Calculations on TiPdCu (space group I4mm) with LDA (remark: doubtful: it includes the strain energy of another functional's geometry) yield a formation energy from the elements of -0.45 eV/atom.
With HSE06, we obtain for InGa2As3 (space group I-4m2) (remark: doubtful: it includes the strain energy of another functional's geometry) a formation energy from the elements of -0.41 eV/atom.
With r2SCAN, we obtain for cubic Ni2P (space group #225) a formation energy from the elements of -0.54 eV/atom. Experiment gives Ni2P (P-62m) a formation enthalpy of -44 kcal/mol (298 K).
Calculations on Cr2Pt (space group Fd-3m) with optPBE-vdW yield a formation energy from the elements of -0.06 eV/atom.
With r²SCAN+rVV10, we obtain for rhombohedral Sn3TeSe5 (space group #146) (remark: doubtful: it relaxed to a cell whose proportions differ from the given one's by over 8%) a formation energy from the elements of -0.39 eV/atom.
Calculations on Os2B3 (space group P63/mmc) with r2SCAN yield a formation energy from the elements of -0.27 eV/atom.
Calculations on monoclinic Ca3In6BiSb2 (space group #12) with PBEsol yield a formation energy from the elements of -0.44 eV/atom.
Calculations on rhombohedral Li5H4F (space group #166) with AM05 yield a formation energy from the elements of -0.88 eV/atom.
Calculations on monoclinic Ga4Se5S (space group #8) with PBEsol yield a formation energy from the elements of -0.57 eV/atom.
With r2SCAN, we obtain for tetragonal zircon BiVO4 (space group I41/amd) a formation energy from the elements of -2.15 eV/atom.
With r2SCAN, we obtain for tetragonal Sc4Au6CuAg (space group #107) a formation energy from the elements of -0.75 eV/atom.
Calculations on tetragonal CaAg2S2 (space group #141) with HSE06 yield a formation energy from the elements of -0.96 eV/atom.